Calculated properties

Calculations on a neutral C interstitial in Ir5Co4 [I4/mmm] (27-atom cell, from the pure elements) with PBEsol (remark: not the ground state) yield a defect formation energy of 0.54 eV. Calculations on a neutral selenium vacancy (next to 2 Sn and 1 Ta) in ZrTaSn2Se8 [P2/m] (36 atoms per supercell, pure elements as reference) with rVV10 yield a defect formation energy of 0.70 eV.